DFT results

BiTe (bismuth monotelluride) (Fm3̄m) by r2SCAN meta-GGA -> DOS within ~0.2 eV of E_F 0.747 states/eV per atom, mean Fermi speed 12.62 10⁵ m/s
Al₆NiRh₃ (Amm2) by HSE06 hybrid DFT -> DOS within ~0.2 eV of E_F 0.349 states/eV per atom
chromium gallium carbide MAX phase, +3% uniaxial deformation along [0001] by LAK -> DOS within ~0.2 eV of E_F 0.628 states/eV per atom
Pb₂CGe (R3m), +0.75% uniaxial deformation along [0001] by r2SCAN meta-GGA -> DOS within ~0.2 eV of E_F 0.234 states/eV per atom, mean Fermi speed 5.758 10⁵ m/s, E_strain 0.426 meV/atom, uniaxial stress σ (positive in tension) 0.680 GPa
Al₅CoTi₂ (P4/mmm), at p = 3 GPa by DFT (PBEsol) -> DOS within ~0.2 eV of E_F 0.606 states/eV per atom, spin polarization around the Fermi energy -19.54 %, highest spin magnetic moment among all atomic sites 0.716 μ_B, magneto-crystalline anisotropy energy per atom (positive values indicate an easy axis) 0.003 meV/atom, magnetocrystalline anisotropy energy per unit volume (positive values favor an easy axis) 0.035 MJ/m³, orbital moment m_orb of the most strongly magnetic element 0.041 μ_B
Ag₂Te₂S (C2/m), +1.5% uniaxial deformation along [010] by DFT (PBEsol) -> DOS within ~0.2 eV of E_F 0.434 states/eV per atom, E_strain 0.416 meV/atom, uniaxial stress σ (positive in tension) 0.280 GPa
InAu₆Sb (Pmm2), -3% uniaxial deformation along [100] by HSE06 hybrid DFT (remark: doubtful: the k-mesh, or the interpolation on it, may be too coarse) -> DOS within ~0.2 eV of E_F 0.256 states/eV per atom
Ga₂PAs (P4/mmm), at the lattice parameters of In₂PAs by vdW-DF3-opt2 (remark: doubtful) -> DOS within ~0.2 eV of E_F 0.653 states/eV per atom
TaAsSe (P4/nmm) by rMS-RPBEl -> DOS within ~0.2 eV of E_F 0.680 states/eV per atom
CsCl-type rhodium aluminide, (001) biaxial strain, ε = -1.5% by DFT-LDA -> DOS within ~0.2 eV of E_F 0.317 states/eV per atom, mean Fermi speed 5.259 10⁵ m/s
HfZrVSe6 (R3), on the lattice of HfZrVS6 by MGGAC -> DOS within ~0.2 eV of E_F 0.458 states/eV per atom, spin polarization around the Fermi energy 78.86 %, highest spin magnetic moment among all atomic sites 1.544 μ_B
In₃Ru₂Mn (P4/mmm), at the lattice parameters of MnCo₂In₃ by MS1 -> DOS within ~0.2 eV of E_F 0.690 states/eV per atom, spin polarization around the Fermi energy -6.06 %, highest spin magnetic moment among all atomic sites 3.208 μ_B